DFT results

- O vacancy near the interface of monoclinic ZrO2(001) on amorphous SiO2, a-SiO2 side, 3.5 Å from interface 2, site with 2 Si nearest neighbors: DFT-HSE06 (remark: one site in one model; a nearby site is lower; a lower state of another sort isn't counted; includes a wider rearrangement of the stack; this method missed its lab check) transition level above valence band of monoclinic ZrO2 (+2/0) 2.12 eV, transition level below conduction band of monoclinic ZrO2 (+2/0) 3.09 eV, transition level above valence band of amorphous SiO2 (+2/0) 2.73 eV, transition level below conduction band of amorphous SiO2 (+2/0) 4.74 eV